Compound; Symmetry; Case; Functional; Remark; Result
a-InGaZnO4 at a low density of 5.53 g/cm³; -; "In atom (with a share of the trapped electrons; neighbours O at 2.08, 2.16, 2.38 and 2.40 Å; nearest metal Ga at 2.76 Å; 1.81 Å from the defect) at an O vacancy (charge 0; the missing O was bonded to 2 In and 2 Ga; nearest metals Ga at 1.7 Å, In at 1.8 Å, In at 2.4 Å, Ga at 2.5 Å and In at 3.3 Å)"; HSE06 on r2SCAN geometries; "such values missed their lab check, which had only other elements; a learned potential made the glass"; "¹¹⁵In nuclear quadrupole coupling constant (C_Q) -350 MHz; quadrupolar asymmetry 0.43"
Si(100)-(2×1) surface made up of H–Si–Si–NH2 dimers with all NH2 groups on one side of the row; -; gain peak (mostly the N-H stretch of weakly hydrogen-bonded NH bonded to Mo and Si) in the infrared difference spectrum (after less before, reacting groups only, field normal to the surface, 20 cm-1 line width) of the step N-H* + MoO2Cl2 → N-MoO2Cl* + HCl, 1.2 nm² per periodic cell; r2SCAN+rVV10; "not checked against measurements; this method's intensities are noisy on Si and Ge, and weak ones by twofold or more; the product may have lower forms"; IR band strength gained per cell, quoted for a single line with the same peak height 7.9 km/mol
polar orthorhombic hafnium dioxide; Pca21, no. 29; C_O-V_O pair, most favourable atomic arrangement for each defect charge; DD-r2SCAN; not checked against measurements; "P_min (q = -4, EF at VBM), lowest principal value of the elastic dipole tensor Pij (P > 0 for expansion) -1.1 eV; intermediate principal value of the elastic dipole tensor (positive = expansive) for charge state -4, Fermi level at the VBM 24.4 eV; elastic dipole tensor, max. principal value (q = -4, EF at VBM, > 0 for expansion) 28.0 eV"
reaction W((CH3)3CN)2(N(CH3)2)* → W((CH3)3CN)(N(CH3)2)* + (CH3)3CN* on W(110); -; -; optB88-vdW//rev-vdW-DF2; this method puts whole depositions too far uphill; surface reaction energy ΔE, each adsorbate in its own cell -1.20 eV
amorphous SiO2 surface model (OH coverage = 4.1 nm⁻²); -; "band of the Si-O stretch of OH bonded to Si (mixed with the motion of the slab's own bonds; the higher in wavenumber of 2 such; one mode per cell) at the reacting site before the step O-H* + O-HfCl3* → (O)2HfCl2* + HCl (earlier: HfCl4 binds at O-H and loses Cl as HCl), 1.5 nm² per periodic cell"; r2SCAN+rVV10; one small patch, and a learned potential made the glass; "average bond length for the stretching mode 1.590 Å; longitudinal Cartesian force constant between the bonded atoms 32.8 eV/Å²; weight of the assigned motion in the band 52 %"
bare Ru(0001); -; "C atom (in C9H10O3Ru; bonded to O, and to 3 Ru of the surface) of reacted tricarbonyl(2,3-dimethylbutadiene)ruthenium (split into C8H10O2Ru (on Ru) and CO (on Ru)), coverage 0.99 per nm²"; RPBE ΔSCF on r2SCAN+rVV10 geometries; "not checked against measurements; other products may be lower"; shift in carbon 1s binding energy, after adding the work function of the surface without adsorbates, from that of carbon bonded to oxygen and ruthenium in Ru(dmbd)(CO)3 vapor -3.03 eV
excess Mo atom in non-crystalline Ti42C17N41; -; initially placed in the largest voids and relaxed, averaged over sites; r2SCAN; "this method missed its lab check; a learned potential made the glass; single hops understate the barrier to diffusion"; "migration barrier of the lowest-energy single hop, relative to its starting site 1.21 eV; dissolution energy at the saddle point of the lowest-barrier hop, relative to bulk Mo 1.88 eV"
layered hexagonal (held flat) AlN with Gd on 8.33% of the cation sites; -; clamped to the wurtzite phase's (0001) plane at +3% biaxial strain, one quasi-random Al44Gd4N48 cell; HSE06 on r2SCAN+rVV10 geometries; "not checked against measurements; 4f levels left out"; "valence band maximum relative to that of the wurtzite film, aligned at the anions 1.09 eV; anion-aligned CBM shift from the wurtzite film 0.19 eV"
gaseous Mo(CO)(PMe3); -; name: carbonyl(trimethylphosphine)molybdenum; ωB97M-V//ωB97X-D3(BJ); "a ground state's spin is unsure; spin-contaminated"; "Mo 5s contribution to the orbital occupied by the extra electron at the optimized anion geometry 64 %; Mo 4d contribution to the orbital occupied by the extra electron at the optimized anion geometry 8 %; fraction of the excess-electron orbital not spanned by the occupied free-atom shells at the anion equilibrium geometry 21 %; root-mean-square orbital radius r_rms of the excess electron (relaxed anion) 2.7 Å"